DFT results

Within LAK on r²SCAN geometries, an H atom (neighbours Zn at 1.71 Å (which has 4 O), In at 2.21 Å (5 O); nearest O at 2.57 and 2.63 Å) with the most spin in its sphere at interstitial H (charge 0; as H on metal; nearest metals Zn at 1.7 Å, In at 2.2 Å, Ga at 2.7 Å, Ga at 3.1 Å and Ga at 3.2 Å) in glassy InGaZnO$_{4}$ (remark: a learned potential made the glass; the structure isn't a minimum in HSE06; this form is never the stable one in HSE06) is found to have a ¹H isotropic hyperfine parameter a of 674 MHz, a smallest-magnitude principal value of the ¹H hyperfine tensor of 671 MHz, an intermediate-magnitude principal value of the ¹H hyperfine tensor of 672 MHz and an A$_{max}$(¹H) (hyperfine principal value of largest magnitude) of 678 MHz.